Computed values

When Tl2MnSiTe4 (space group I-42m) is calculated with SevenNet-l3i5 (machine-learned potential), the G$_{VRH}$ is 8.13 GPa, the polycrystalline Young's modulus (Hill) is 21.56 GPa, the max. Γ phonon freq. (computed cell) is 336.6 cm-1, the ν$_{VRH}$ is 0.326, the isotropic aggregate V$_{P}$ is 2.217 km/s and the transverse sound velocity v$_{t}$ of the polycrystalline aggregate is 1.127 km/s.

When rhombohedral Rh$_{4}$Ga$_{3}$Ge (space group R3, rhombohedral) is calculated with MACE-MPA-0 (machine-learned potential), the G$_{VRH}$ is 71.40 GPa, the polycrystalline Young's modulus (Hill) is 186.3 GPa, the single-crystal elastic constant C11 is 252.8 GPa, the single-crystal elastic constant C12 is 106.3 GPa, the single-crystal elastic constant C13 is 109.4 GPa and the single-crystal elastic constant C33 is 275.3 GPa.

When CaInNO (space group Pca21) is calculated with SevenNet-l3i5 (machine-learned potential), the G$_{VRH}$ is 29.15 GPa, the polycrystalline Young's modulus (Hill) is 78.72 GPa, the ν$_{VRH}$ is 0.350, the isotropic aggregate V$_{P}$ is 5.308 km/s, the transverse sound velocity v$_{t}$ of the polycrystalline aggregate is 2.548 km/s and the elastic-constant Debye temperature T$_{D}$ is 331.1 K.

When tetragonal barium fluoride (space group P4/nmm, tetragonal) is calculated with PBEsol, the G$_{VRH}$ is 21.73 GPa, the polycrystalline Young's modulus (Hill) is 57.81 GPa, the single-crystal elastic constant C11 is 89.22 GPa, the single-crystal elastic constant C12 is 22.29 GPa and the single-crystal elastic constant C13 is 46.84 GPa. In the lab, BaF2 (Fm-3m) shows a Young's modulus of 65 GPa. In the lab, BaF2 (fluorite, Fm-3m) shows a shear modulus of 25.5 GPa (298 K, Hill average, pulse superposition).